Computed values

HSE06+SOC run on triclinic Na₃BiO(OH)₄·2H₂O (P1̄), p-type conduction (remark: The holes are so heavy that they may hop rather than move in bands, which the calculation assumes) finished: Seebeck coefficient at 600 K (doping 1e+18 per cm³) = 804 μV/K, Seebeck coefficient at 600 K (doping 1e+19 per cm³) = 606 μV/K, Seebeck coefficient at 600 K (doping 1e+20 per cm³) = 408 μV/K, Seebeck coefficient at 600 K (doping 1e+21 per cm³) = 210 μV/K
HSE06+SOC run on CsBePO4 (Pnma), electrons finished: Seebeck coefficient at 600 K (doping 1e+18 per cm³) = -486 μV/K, Seebeck coefficient at 600 K (doping 1e+19 per cm³) = -291 μV/K, Seebeck coefficient at 600 K (doping 1e+20 per cm³) = -120 μV/K
HSE run on NaCl-type holmium nitride, electron transport finished: Seebeck coefficient at 600 K (doping 1e+18 per cm³) = -518 μV/K, Seebeck coefficient at 600 K (doping 1e+19 per cm³) = -322 μV/K, Seebeck coefficient at 600 K (doping 1e+20 per cm³) = -143 μV/K
r2SCAN+SOC run on Sr2TiO3F2 (P4/nmm), holes finished: Seebeck coefficient at 600 K (doping 1e+18 per cm³) = 655 μV/K, Seebeck coefficient at 600 K (doping 1e+19 per cm³) = 456 μV/K, Seebeck coefficient at 600 K (doping 1e+20 per cm³) = 258 μV/K, Seebeck coefficient at 600 K (doping 1e+21 per cm³) = 73 μV/K
r2SCAN+SOC run on monoclinic Zn(N₃)₂ (zinc azide) (C2), electron transport finished: Seebeck coefficient at 600 K (doping 1e+18 per cm³) = -689 μV/K, Seebeck coefficient at 600 K (doping 1e+19 per cm³) = -491 μV/K, Seebeck coefficient at 600 K (doping 1e+20 per cm³) = -293 μV/K, Seebeck coefficient at 600 K (doping 1e+21 per cm³) = -101 μV/K
r2SCAN+SOC run on trigonal Pb₃Mg₃TeO₁₄P₂ (P321), electron transport finished: Seebeck coefficient at 600 K (doping 1e+18 per cm³) = -519 μV/K, Seebeck coefficient at 600 K (doping 1e+19 per cm³) = -322 μV/K, Seebeck coefficient at 600 K (doping 1e+20 per cm³) = -143 μV/K, Seebeck coefficient at 600 K (doping 1e+21 per cm³) = -28 μV/K
r2SCAN+SOC run on tetragonal YBiP₂O₈ (I4̄m2), p-type conduction finished: Seebeck coefficient at 600 K (doping 1e+18 per cm³) = 685 μV/K, Seebeck coefficient at 600 K (doping 1e+19 per cm³) = 487 μV/K, Seebeck coefficient at 600 K (doping 1e+20 per cm³) = 291 μV/K, Seebeck coefficient at 600 K (doping 1e+21 per cm³) = 108 μV/K
r2SCAN+SOC run on monoclinic ZnC₄O₄·2H₂O (C2/c), electron transport (remark: The electrons are so heavy that they may hop rather than move in bands, which the calculation assumes) finished: Seebeck coefficient at 600 K (doping 1e+18 per cm³) = -832 μV/K, Seebeck coefficient at 600 K (doping 1e+19 per cm³) = -634 μV/K, Seebeck coefficient at 600 K (doping 1e+20 per cm³) = -436 μV/K, Seebeck coefficient at 600 K (doping 1e+21 per cm³) = -236 μV/K
HSE06+SOC run on triclinic SeS (selenium monosulfide) (P1), electron transport finished: Seebeck coefficient at 600 K (doping 1e+18 per cm³) = -661 μV/K, Seebeck coefficient at 600 K (doping 1e+19 per cm³) = -463 μV/K, Seebeck coefficient at 600 K (doping 1e+20 per cm³) = -274 μV/K, Seebeck coefficient at 600 K (doping 1e+21 per cm³) = -128 μV/K
HSE06+SOC run on davanite (TiK₂Si₆O₁₅), p-type conduction finished: Seebeck coefficient at 600 K (doping 1e+18 per cm³) = 754 μV/K, Seebeck coefficient at 600 K (doping 1e+19 per cm³) = 555 μV/K, Seebeck coefficient at 600 K (doping 1e+20 per cm³) = 356 μV/K, Seebeck coefficient at 600 K (doping 1e+21 per cm³) = 153 μV/K
r2SCAN+SOC run on monoclinic InScF₄ (C2/c), p-type conduction finished: Seebeck coefficient at 600 K (doping 1e+18 per cm³) = 644 μV/K, Seebeck coefficient at 600 K (doping 1e+19 per cm³) = 447 μV/K, Seebeck coefficient at 600 K (doping 1e+20 per cm³) = 254 μV/K, Seebeck coefficient at 600 K (doping 1e+21 per cm³) = 88 μV/K
r2SCAN+SOC run on rhombohedral RbBe₂(BO₃)F₂ (RBBF) (R3̄c), electron transport finished: Seebeck coefficient at 600 K (doping 1e+18 per cm³) = -508 μV/K, Seebeck coefficient at 600 K (doping 1e+19 per cm³) = -313 μV/K, Seebeck coefficient at 600 K (doping 1e+20 per cm³) = -138 μV/K
r2SCAN+SOC run on rhombohedral Pt₂KSe₃ (R3̄m), electron transport (remark: The undoped crystal's own electrons and holes change the coefficient by 10 μV/K or more up to 10¹⁸ per cm³ at 900 K, and the second set's often at heavier doping and lower temperature too. Those values hang on the gap, and on giving electrons and holes the same relaxation time. r2SCAN usually makes a gap too narrow. HSE06 gives these bands a gap of 1.44 eV) finished: Seebeck coefficient at 600 K (doping 1e+18 per cm³) = -566 μV/K, Seebeck coefficient at 600 K (doping 1e+19 per cm³) = -369 μV/K, Seebeck coefficient at 600 K (doping 1e+20 per cm³) = -184 μV/K, Seebeck coefficient at 600 K (doping 1e+21 per cm³) = -59 μV/K
HSE06+SOC run on monoclinic Sc₂CaSe₄ (P2/m), electron transport finished: Seebeck coefficient at 600 K (doping 1e+18 per cm³) = -563 μV/K, Seebeck coefficient at 600 K (doping 1e+19 per cm³) = -367 μV/K, Seebeck coefficient at 600 K (doping 1e+20 per cm³) = -189 μV/K, Seebeck coefficient at 600 K (doping 1e+21 per cm³) = -71 μV/K
r2SCAN+SOC run on monoclinic NH₄La(SO₄)₂ (ammonium lanthanum sulfate) (P2₁/m), electron transport (remark: The electrons are so heavy that they may hop rather than move in bands, which the calculation assumes) finished: Seebeck coefficient at 600 K (doping 1e+18 per cm³) = -871 μV/K, Seebeck coefficient at 600 K (doping 1e+19 per cm³) = -673 μV/K, Seebeck coefficient at 600 K (doping 1e+20 per cm³) = -474 μV/K, Seebeck coefficient at 600 K (doping 1e+21 per cm³) = -274 μV/K
HSE06+SOC run on ZrVO4F (C2/m), electrons finished: Seebeck coefficient at 600 K (doping 1e+18 per cm³) = -649 μV/K, Seebeck coefficient at 600 K (doping 1e+19 per cm³) = -451 μV/K, Seebeck coefficient at 600 K (doping 1e+20 per cm³) = -257 μV/K, Seebeck coefficient at 600 K (doping 1e+21 per cm³) = -89 μV/K
HSE06+SOC run on rhombohedral Al₂ScCON (R3̄m), electron transport finished: Seebeck coefficient at 600 K (doping 1e+18 per cm³) = -625 μV/K, Seebeck coefficient at 600 K (doping 1e+19 per cm³) = -427 μV/K, Seebeck coefficient at 600 K (doping 1e+20 per cm³) = -230 μV/K, Seebeck coefficient at 600 K (doping 1e+21 per cm³) = -69 μV/K
r2SCAN+SOC run on PbSb2O6-type strontium metaantimonate, electron transport finished: Seebeck coefficient at 600 K (doping 1e+18 per cm³) = -475 μV/K, Seebeck coefficient at 600 K (doping 1e+19 per cm³) = -280 μV/K, Seebeck coefficient at 600 K (doping 1e+20 per cm³) = -112 μV/K
r2SCAN+SOC run on Ca2Al2O5 (Fmmm), electrons finished: Seebeck coefficient at 600 K (doping 1e+18 per cm³) = -490 μV/K, Seebeck coefficient at 600 K (doping 1e+19 per cm³) = -294 μV/K, Seebeck coefficient at 600 K (doping 1e+20 per cm³) = -122 μV/K
HSE06+SOC run on SrAs2O6 (P-31m), electrons finished: Seebeck coefficient at 600 K (doping 1e+18 per cm³) = -484 μV/K, Seebeck coefficient at 600 K (doping 1e+19 per cm³) = -289 μV/K, Seebeck coefficient at 600 K (doping 1e+20 per cm³) = -118 μV/K
r2SCAN+SOC run on kyawthuite (BiSbO4) (C2/c), electrons finished: Seebeck coefficient at 600 K (doping 1e+18 per cm³) = -603 μV/K, Seebeck coefficient at 600 K (doping 1e+19 per cm³) = -405 μV/K, Seebeck coefficient at 600 K (doping 1e+20 per cm³) = -212 μV/K, Seebeck coefficient at 600 K (doping 1e+21 per cm³) = -61 μV/K
r2SCAN+SOC run on MnP-type rhodium silicide, electron transport (remark: The undoped crystal's own electrons and holes change the coefficient by 10 μV/K or more up to 10²¹ per cm³ at 300 K, up to 10²¹ at 600 K and up to 10²¹ at 900 K, and the second set's often at heavier doping and lower temperature too. Those values hang on the overlap, and on giving electrons and holes the same relaxation time. HSE06 gives these bands no gap) finished: Seebeck coefficient at 600 K (doping 1e+18 per cm³) = -20 μV/K, Seebeck coefficient at 600 K (doping 1e+19 per cm³) = -20 μV/K, Seebeck coefficient at 600 K (doping 1e+20 per cm³) = -20 μV/K, Seebeck coefficient at 600 K (doping 1e+21 per cm³) = -22 μV/K
r2SCAN+SOC run on hexagonal TaBaS₃ (P6₃/mmc), electron transport (remark: The undoped crystal's own electrons and holes change the coefficient by 10 μV/K or more up to 10²¹ per cm³ at 300 K, up to 10²¹ at 600 K and up to 10²¹ at 900 K, and the second set's often at heavier doping and lower temperature too. Those values, of which some even have their sign reversed, hang on the overlap, and on giving electrons and holes the same relaxation time. r2SCAN can close a real gap) finished: Seebeck coefficient at 600 K (doping 1e+18 per cm³) = 3 μV/K, Seebeck coefficient at 600 K (doping 1e+19 per cm³) = 3 μV/K, Seebeck coefficient at 600 K (doping 1e+20 per cm³) = 4 μV/K, Seebeck coefficient at 600 K (doping 1e+21 per cm³) = 14 μV/K
HSE06+SOC run on La4N2Te2S (C2/m), holes finished: Seebeck coefficient at 600 K (doping 1e+18 per cm³) = 574 μV/K, Seebeck coefficient at 600 K (doping 1e+19 per cm³) = 378 μV/K, Seebeck coefficient at 600 K (doping 1e+20 per cm³) = 200 μV/K, Seebeck coefficient at 600 K (doping 1e+21 per cm³) = 76 μV/K